Computed values

[transition-state theory on rev-vdW-DF2//r2SCAN+rVV10] bare Ru(0001), reaction HfCp(OMe)3 → C8H13HfO3* + H* (by C-H scission; HfCp(OMe)3 = (cyclopentadienyl)trimethoxohafnium) at a full inhibitor layer of (dimethylamino)trimethylsilane (bound by SiMe3(NMe2) → SiC5H14N* + ½ H2; 1.9 per nm²), less one molecule per cell,, 1.57 nm² cell, gas at 10 Pa (remark: not checked against measurements; an unconfirmed saddle; assumes that the H is carried off; with estimated vibrations): lg(r_net / s⁻¹) per site, competing pathways excluded, T = 150 °C = 4.1, lg(r_net / s⁻¹) per site, competing pathways excluded, T = 250 °C = 4.1, lg(r_net / s⁻¹) per site, competing pathways excluded, T = 350 °C = 4.1
[RPBE ΔSCF on r2SCAN+rVV10 geometries] clean Al(111) surface, Mo atom (in Cl4Mo; bonded to 4 Cl, and to 4 Al of the surface) of the adsorbed product of the step MoCl5 → MoCl4* + Cl*, at a coverage of 0.91/nm² (remark: not checked against measurements; the product may have lower forms; about the mean of a spin-split line; less sure for a transition metal in a compound): Mo 3d5/2 core-level shift vs. Mo bonded to 6 C in gaseous molybdenum hexacarbonyl (adsorbate-free surface work function added) = -2.97 eV
[r2SCAN with HSE06 band edges] rutile tin(IV) oxide, carbon substituting for tin, μ_i = μ_i(pure element) for every species (remark: not checked against measurements): formation energy ΔE_f with the Fermi level at the center of the bandgap = 5.77 eV, thermodynamically stable charge state at E_F = E_VBM + E_g/2 = 0.00 e
[r2SCAN+rVV10] OH-terminated amorphous HfO2 (6.7 OH nm⁻²), reaction O-H* + HfCp(OMe)3 → O-Hf(C5H5)(OMe)2* + MeOH (HfCp(OMe)3 = (cyclopentadienyl)trimethoxohafnium), surface cell area 1.19 nm² (remark: includes a surface proton's move; one patch of a glass that a learned potential made): length of the Hf-O bond created by the reaction, measured in the product = 2.01 angstrom
[PBEsol (partly with r2SCAN force constants) + T-matrix and Boltzmann transport] zinc-blende Ge0.5Si0.5, chromium substituting for silicon, ordered supercell, q = 0, 2 unpaired spins (remark: the same calculation in r2SCAN missed its lab check; leaves out scattering by the defect's spin or reorientation; from a small supercell, whose images affect the defect strongly; the real, disordered material conducts heat much less well): number density of defects degrading the 300 K lattice thermal conductivity by 10% = 3e+18 cm⁻³, number density of defects degrading the 300 K lattice thermal conductivity by 50% = 5.8e+19 cm⁻³
[HSE06 (partly with r2SCAN force constants) + T-matrix] C [Fd-3m], interstitial Mg, charge +2 (remark: not checked against measurements; from a small supercell, whose images affect the defect strongly): phonon-scattering resonance frequency f_res = 11 THz
[r2SCAN-D4//ωB97X-D3(BJ)] gas-phase dissociation Mo(OEt) → Mo + OEt (remark: not checked against measurements; a structure keeps a stray imaginary mode): ΔE_diss(0 K) = 2.90 eV
[r2SCAN+rVV10] 4-atom Cu nanocluster on β-Si3N4(10-10) whose surface holds 4.5 NH2 and 4.5 NH per nm², lowest-energy non-flat-lying structure (remark: may include a change of the surface itself; an atom lies within the surface): minimum Cu–Cu distance within the cluster = 2.27 angstrom, minimum distance to surface N atoms = 1.95 angstrom, cluster charge by Bader (QTAIM) partitioning = -0.09 e, cluster net spin magnetic moment from Hirshfeld analysis = 0.0 μB, adhesion energy from a single-point free-cluster reference at the supported geometry (positive if bound) = 3.61 eV
[ωB97X-D3(BJ)] gaseous S(OH)(OiPr)⁺, doublet, cation of: hydroxo(isopropoxo)sulfur: Hirshfeld charge on S = 0.55 e, Hirshfeld charge of the hydroxo ligand = 0.13 e, OiPr Hirshfeld charge = 0.32 e, Hirshfeld spin population on the S atom = 0.63, sum of Hirshfeld spin populations on O and H of the hydroxo ligand = 0.16, net spin on the OCH(CH₃)₂ ligand by Hirshfeld partitioning = 0.21
[r2SCAN+rVV10] OH-terminated amorphous Ta2O5 (4.7 OH nm⁻²), reaction [C6H5N]H* + Ru(EtCp)2 → [C6H5N]Ru(EtCp)* + EtCpH (Ru(EtCp)2 = bis(ethylcyclopentadienyl)ruthenium) at a full inhibitor layer of aniline (bound by aniline + OH* → C6H6N* + H2O; 3.9 per nm²), less one molecule per cell,, surface cell area 1.27 nm² (remark: not checked against measurements; crowded by its periodic images; one patch of a glass that a learned potential made; the slab has a lower form): activation barrier relative to the adsorbed state = 2.71 eV
[r2SCAN+rVV10//rev-vdW-DF2] NH3* decomposition to NH2* and H* on the (111) face of rhodium carrying 1.3 acetylacetonate groups per square nanometer, 1.57 nm² cell, acac: acetylacetonate (remark: the same calculation in rev-vdW-DF2 missed its lab check on clean surfaces' barriers; the slab's lower magnetic state isn't used; the clean surface's cell may differ in width): TS energy shift, covered minus clean surface, gas-referenced = -0.07 eV
[B2GP-PLYP-D3(BJ)//ωB97X-D3(BJ)] gas-phase dissociation Si(NMe2)(OMe) → Si(OMe) + NMe2 (remark: not checked against measurements): ΔE_diss(0 K) = 3.95 eV
[r2SCAN+rVV10] wurtzite AlN with Zn on 6.25% of the cation sites and compensating vacancies on 2.08% of the N sites, stress-free, one quasi-random Al45Zn3N47 cell, single domain (remark: not checked against measurements): piezoelectric stress coefficient e33 = 1.56 C/m2, piezoelectric stress coefficient e31 = -0.56 C/m2, piezoelectric stress coefficient e15 = -0.32 C/m2, e31,f = -1.03 C/m2
[HSE06 on r2SCAN geometries] amorphous Ga-Zn oxide (Ga:Zn = 1:5), Zn atom (bonded to 4 O; 2.44 Å from the defect) at interstitial H (charge -1; as a hydroxyl; nearest metals Zn at 2.4 Å, Zn at 2.4 Å, Zn at 2.4 Å, Ga at 2.9 Å and Zn at 2.9 Å) (remark: such values missed their lab check; a learned potential made the glass; metals trap two of the electrons, and in HSE06 such forms are almost never as stable as charge +1): ⁶⁷Zn quadrupolar coupling constant C_Q = 17.1 MHz
[r2SCAN-D4/SMD//B3LYP-D4] aqueous cleavage of the Ge-O bond of GeH2(GeH3)-OH (a cluster model of germanium) by HF2⁻, plus 3 explicit H2O, etchant conc. 1 M, proceeding associatively (remark: this method missed its lab check; rough, as its top isn't a saddle): maximum Gibbs energy rise from the reactants or any minimum to a later transition state at 25 °C = 55.0 kJ/mol, log10 of the Eyring rate constant per bond (s⁻¹) at 25 °C and 1 M etchant = 3.2
[HSE06 ΔSCF on r2SCAN+rVV10 geometries] H-covered Si(100)-p(2×1) with all dimers doubly occupied (one H per dimer Si), Hf atom (in C3H9HfO3; bonded to 3 O, and to Si of the surface) of the adsorbed product of the step Si-H* + Hf(OMe)4 → Si-Hf(OMe)3* + MeOH, at a coverage of 0.85/nm² (remark: its lab check passed, but had no case like this; its calibration, in a metal, may not carry over; the product may have lower forms; less sure, as electrons probably drifted into a level that the hole pulls down; less sure for a transition metal in a compound): binding energy E_b of the hafnium 4f7/2 level with respect to the vacuum level of the surface without adsorbates (calibrated to one measured line) = 20.81 eV
[r2SCAN+rVV10] lutetium-doped AlN, hexagonal BN-like polymorph with planarity enforced, 33.3% cation-site doping, epitaxially strained to the (0001) plane of the wurtzite phase at +1% biaxial strain, single Al32Lu16N48 SQS (remark: not checked against measurements): ΔE relative to the wurtzite film = 257.2 meV per formula unit
[PBE0-D3(BJ)/SMD//B3LYP-D4 with no outer waters] the aqueous conversion of [CoCl5(H2O)]²⁻ (octahedral, singlet) to [CoCl5(H2O)]²⁻ (octahedral, quintet) (remark: not checked against measurements; a closed shell was kept, though an open one is lower; a species may have a lower form): standard-state Gibbs free energy change (25 °C) = -28.2 kJ/mol
[rev-vdW-DF2] cyclo[CH(O)CH2CHCHCHCH](ads) on Mo(110): shortest interfacial O–Mo bond, adsorbate O to surface Mo = 2.15 angstrom, shortest interfacial C–Mo bond, adsorbate C to surface Mo = 2.21 angstrom, shortest interfacial H–Mo bond, adsorbate H to surface Mo = 2.16 angstrom, O-C bond length of the adsorbed species = 1.49 angstrom, longest C–C bond in the adsorbed species = 1.54 angstrom
[HSE06 on r2SCAN+rVV10 geometries] O-deficient, Al-doped monoclinic ZrO2 (P21/c), 6.25% of cation sites holding Al and 1.56% of O sites empty for charge neutrality, on a (001) polar-phase template at +1% epitaxial strain, in its own energetically favored orientation, one Zr30Al2O63 quasirandom configuration (remark: not checked against measurements): computed bandgap energy (counting any defect levels) = 5.30 eV
[scalar-relativistic PBE0] isolated neutral Li–W atom pair, lowest state found, referenced to the free atoms (remark: not checked against measurements; lacks spin-orbit coupling, which matters here): E_int at R = 0.7 Å = 123.0 eV, E_int at R = 0.8 Å = 75.81 eV, E_int at R = 0.9 Å = 47.35 eV, E_int at R = 1 Å = 29.84 eV, E_int at R = 1.1 Å = 19.10 eV, E_int at R = 1.2 Å = 12.58 eV
[a collision-limit estimate on r2SCAN-D4//PBE0-D3(BJ)] gas-phase reaction InCl2(StBu) → InCl2 + StBu (remark: not checked against measurements): log10 of the upper limit to the high-pressure-limit rate constant (s⁻¹) at 200 °C = -10.2, log10 of the upper limit to the high-pressure-limit rate constant (s⁻¹) at 300 °C = -4.9, log10 of the upper limit to the high-pressure-limit rate constant (s⁻¹) at 400 °C = -1.3
[ωB97M(2) with measured sublimation enthalpies and rev-vdW-DF2's formation energy of the solid] reaction 2 Co(EtCp)2(g) + 9/2 [Al(N(CH3)2)3]2(g) + 49/2 H2(g) → Co2Al9(s) + 27 CH3NCH2(g) + 28 CH4(g) (remark: the same calculation in ωB97M-V missed its lab check): ΔH_rxn(298 K) = 19.54 eV
[scalar-relativistic CCSD(T)] isolated neutral Rh–Te atom pair, lowest state found, referenced to the free atoms (remark: not checked against measurements): E_int at R = 1.6 Å = 15.66 eV, E_int at R = 1.8 Å = 3.876 eV, E_int at R = 2 Å = -0.675 eV, E_int at R = 2.2 Å = -2.491 eV